DFT results

Compound  Space group  Case  Theory  Remark  Result
ZrTi3C2  Pm  -  r2SCAN  -  near-Fermi-level density of states (DOS, window half-width ≈ 0.2 eV) 0.603 states/eV per atom; Drude plasma energy ħω_p averaged over directions 3.245 eV; direction-averaged ρλ 14.81 10⁻¹⁶ Ω m²
TiNbIn2  #123  -  r2SCAN  -  near-Fermi-level density of states (DOS, window half-width ≈ 0.2 eV) 0.499 states/eV per atom; mean Fermi speed 4.727 10⁵ m/s; Drude plasma energy ħω_p averaged over directions 4.247 eV; ħω_p,ab 4.412 eV; c-axis Drude plasma frequency 3.896 eV; direction-averaged ρλ 14.74 10⁻¹⁶ Ω m²
Fe9Ge  #12  at 10 GPa  HSE06  -  near-Fermi-level density of states (DOS, window half-width ≈ 0.2 eV) 0.313 states/eV per atom; degree of spin polarisation around EF -30.00 %; maximum spin magnetic moment on a single atom 3.005 μ_B
Au3CuAg2  #12  +3% uniaxial strain along [010]  r2SCAN  -  near-Fermi-level density of states (DOS, window half-width ≈ 0.2 eV) 0.266 states/eV per atom; E_strain 1.422 meV atom⁻¹; uniaxial stress (tension positive) 1.055 GPa
SrZn2PtGe  #107  -  r2SCAN  -  near-Fermi-level density of states (DOS, window half-width ≈ 0.2 eV) 0.350 states/eV per atom; Drude plasma energy ħω_p averaged over directions 4.857 eV; ħω_p,ab 4.402 eV; c-axis Drude plasma frequency 5.660 eV; direction-averaged ρλ 16.89 10⁻¹⁶ Ω m²; in-plane ρλ product 18.55 10⁻¹⁶ Ω m²
CdLa3O  #221  -  vdW-DF2  doubtful  near-Fermi-level density of states (DOS, window half-width ≈ 0.2 eV) 0.769 states/eV per atom
Ag2Au  #139  +1% biaxial strain in the (001) plane  r2SCAN  -  near-Fermi-level density of states (DOS, window half-width ≈ 0.2 eV) 0.264 states/eV per atom; mean Fermi speed 12.32 10⁵ m/s; E_strain 0.864 meV atom⁻¹; average of the two in-plane principal stresses (tension taken as positive) 0.561 GPa
Rh2GeSb  Pmc21  -  SOGGA11  -  near-Fermi-level density of states (DOS, window half-width ≈ 0.2 eV) 0.174 states/eV per atom
BaCrF6  R-3m  -1% biaxial strain in the (0001) plane  MVS  -  near-Fermi-level density of states (DOS, window half-width ≈ 0.2 eV) 0.837 states/eV per atom; degree of spin polarisation around EF 100 %; maximum spin magnetic moment on a single atom 2.057 μ_B
Al8Ge  #139  -  PBEsol  -  near-Fermi-level density of states (DOS, window half-width ≈ 0.2 eV) 0.401 states/eV per atom
RuPtGa2  #123  -  LAK  -  near-Fermi-level density of states (DOS, window half-width ≈ 0.2 eV) 0.244 states/eV per atom
ZrVCu  #74  -  SCAN  doubtful: a missing or small moment may come from starting with too little spin, or none  near-Fermi-level density of states (DOS, window half-width ≈ 0.2 eV) 1.463 states/eV per atom